Simulation summary

At the HLE16 level, Cu2ZnSiS2Se2 in Fmm2 shows an average electron effective mass of 0.27 mₑ.